First-principles data

compound, symmetry, system, method, computed bandgap [eV]
monoclinic KAgF5, C2/m, "(100) surface plane, 4.2 Å film", DFT-HSE06, 0.00
hexagonal UCuGa, P6_3/mmc, "(11-20) surface plane, 4.6 Å film", DFT-r2SCAN, 0.00